Calculated properties

[r²SCAN with HSE06 band edges] crystalline NbW/a-ZrO2 interface, with 2 O/nm² at the interface (remark: a learned potential made the glass; doubtful): hole barrier height = 3.929 eV
[HSE06 + SOC] GaAs–GaAs0.375P0.3125Sb0.3125 heterointerface, (001) orientation, at the in-plane lattice constant of GaAs: electron barrier from GaAs into GaAs0.375P0.3125Sb0.3125 = 0.252 eV, hole barrier from GaAs into GaAs0.375P0.3125Sb0.3125 = -0.295 eV, computed band gap of GaAs = 1.304 eV, computed band gap of GaAs0.375P0.3125Sb0.3125 = 1.262 eV